Simulation summary

cubic PtNiBa2O6 (Fm-3m, no. 225) was studied in r2SCAN+U, where its ΔHf equals -1.79 eV per atom.
Within HSE06 hybrid DFT, Li5Fe3O2F10 (P1) is found to have a theoretical minimum direct band gap of 3.13 eV.
orthorhombic CuLiP3O9 (P2_12_12_1, no. 19) was studied in r2SCAN+U, where its ΔHf equals -2.26 eV per atom.
cubic Cu5Sc (F-43m, no. 216) was studied in r2SCAN meta-GGA, where its average volume per atom equals 13.2 Å3/atom.
orthorhombic In7CsS9 (Pmmn, no. 59) was studied in HSE06 hybrid DFT, where its theoretical minimum direct band gap equals 2.55 eV and its theoretical fundamental gap including spin–orbit effects equals 2.48 eV.
Within r2SCAN+rVV10, orthorhombic SnCa8N2 (Immm, no. 71) is found to have an avg. Bader vol. (Ca) of 20.7 Å³, an avg. Bader vol. (Sn) of 62.7 Å³ and an avg. Bader vol. (N) of 21.6 Å³.
Within r2SCAN meta-GGA, monoclinic Au6Hf2Mg (C2/m, no. 12) is found to have an average volume per atom of 18.2 Å3/atom.
tetragonal GaBe2CuTe4 (I-42m, no. 121) was studied in r2SCAN+rVV10, where its E_above_hull equals 18 meV per atom, its cohesion energy equals 3.49 eV per atom, its mass per unit volume equals 5.58 g/cc and its ΔHf (incl. SOC) equals -0.363 eV per atom.
Within r2SCAN meta-GGA, trigonal V2ZrSrO8 (P-3m1, no. 164) is found to have a bulk/shear modulus ratio of 2.71, a vl of 5.61 km/s, a speed of sound (transverse waves) of 2.79 km/s, a Debye sound velocity vD of 3.13 km/s, a Debye temperature of 372 K and a minimum lattice thermal conductivity of 0.99 W/mK.
Pd3VTe4 (P-43m) was studied in r2SCAN+rVV10, where its Pd 4d contribution to N(EF) in states per eV per Pd atom equals 0.52, its V 3d contribution to N(EF) in states per eV per V atom equals 0.96, its Te 5s contribution to N(EF) in states per eV per Te atom equals 0.008 and its Te 5p contribution to N(EF) in states per eV per Te atom equals 0.68.
Within r2SCAN meta-GGA, TiIrZn3 (P21/m) is found to have a principal component of the electric field gradient at the titanium site of 6.71 ×10²¹ V/m², a quadrupole asymmetry parameter for titanium of 0.05, an unsigned quadrupole coupling constant (QCC) of Ti of 40.0 MHz and a highest Ti NQR frequency of 8.58 MHz.
monoclinic IrCs4O4 (C2/m, no. 12) was studied in HSE06 hybrid DFT, where its theoretical minimum direct band gap equals 2.28 eV.
Within r2SCAN meta-GGA, tetragonal Zn4Pt3MgLa2 (P-4m2, no. 115) is found to have a zinc 3d occupation number per atom of 10 and a centre of gravity of the occupied Zn 3d states with respect to the Fermi energy of -7.44 eV.
Within r2SCAN+rVV10, trigonal CuSb2 (P-3m1, no. 164) is found to have a theoretical fundamental gap including spin–orbit effects of 0.00 eV.
orthorhombic YF3 (Pnma) was studied in r2SCAN meta-GGA, where its pressure derivative of the band gap equals 49.7 meV/GPa, its theoretical V(dE_g/dV) equals -5.77 eV, its theoretical direct band gap deformation potential ∂Eg,dir/∂ln V equals -5.77 eV and its hydrostatic bulk modulus equals 116 GPa.
monoclinic PdAgP2O7 (C2, no. 5) was studied in r2SCAN meta-GGA, where its effective electron mass in the b direction equals 0.98 mₑ and its me* (10° from a*) equals 22 mₑ.